Within PBEsol (partly with r²SCAN force constants) + T-matrix and Boltzmann transport, a substitutional Li impurity at the C site in 4H-SiC (4H polytype, quasi-cubic (k) C site, charge +3, Li relaxed off the site, like an interstitial beside a vacancy, no free-carrier scattering, 1e20 defects/cm³) (remark: the same calculation in r2SCAN missed its lab check on dopants that give free carriers; the defect's scattering is probably a little low; from a small supercell, whose images affect the defect strongly) is found to have an average inverse phonon lifetime due to defects at 2 THz of 0.81 ns⁻¹, an average inverse phonon lifetime due to defects at 3 THz of 92 ns⁻¹, an average inverse phonon lifetime due to defects at 4 THz of 35 ns⁻¹, an average inverse phonon lifetime due to defects at 6 THz of 150 ns⁻¹, an average inverse phonon lifetime due to defects at 8 THz of 120 ns⁻¹ and an average inverse phonon lifetime due to defects at 12 THz of 130 ns⁻¹.